Calculated properties

Compound  Space group  Case  Theory  Result
GaInMg<sub>2</sub>Ba  I4mm  -  DFT (r2SCAN)  unit-cell edge length a 4.794 Å; lattice constant c 12.11 Å
Cd<sub>2</sub>RaP<sub>2</sub>  I4/mmm  -  hybrid DFT (HSE06)  unit-cell edge length a 4.307 Å; lattice constant c 13.87 Å; D<sub>calc</sub> 6.623 g/cm³; ⟨d<sub>NN</sub>⟩ 2.872 Å; minimum distance between any two atoms 2.701 Å
Zr<sub>4</sub>Mg<sub>3</sub>  I4/mmm  -  DFT (r2SCAN)  unit-cell edge length a 3.087 Å; lattice constant c 33.80 Å; D<sub>calc</sub> 4.513 g/cm³; ⟨d<sub>NN</sub>⟩ 3.087 Å; average distance from Zr to its 12 nearest neighbors 3.183 Å
PbBaF<sub>6</sub>  R-3  -  DFT (r2SCAN)  unit-cell edge length a 7.426 Å; lattice constant c 7.514 Å; D<sub>calc</sub> 6.364 g/cm³; ⟨d<sub>NN</sub>⟩ 2.174 Å; minimum distance between any two atoms 2.086 Å
Hg<sub>4</sub>SSe<sub>2</sub>Te  Pmm2  iodine replacing selenium (ISe), 1 out of 8  DFT (r2SCAN)  unit-cell edge length a 4.443 Å; b-axis length 8.873 Å; lattice constant c 6.253 Å; average distance from the dopant site to its 4 nearest neighbors 3.138 Å; relative variation of the volume per atom 2.834 %
Sn<sub>5</sub>Ge<sub>3</sub>Si<sub>4</sub>  Pm  -  DFT (r2SCAN)  unit-cell edge length a 7.344 Å; b-axis length 4.195 Å; lattice constant c 10.31 Å
Rh<sub>2</sub>UB<sub>2</sub>C  Fmmm  -  DFT (PBEsol)  unit-cell edge length a 5.267 Å; b-axis length 5.268 Å; lattice constant c 10.26 Å; D<sub>calc</sub> 11.14 g/cm³; ⟨d<sub>NN</sub>⟩ 1.906 Å; average distance from U to its 4 nearest neighbors 2.634 Å
VTeSe<sub>4</sub>  P-1  -  r2SCAN+D3(BJ)  unit-cell edge length a 6.239 Å; b-axis length 7.051 Å; lattice constant c 7.208 Å; D<sub>calc</sub> 5.603 g/cm³; ⟨d<sub>NN</sub>⟩ 2.492 Å; average interlayer spacing 5.509 Å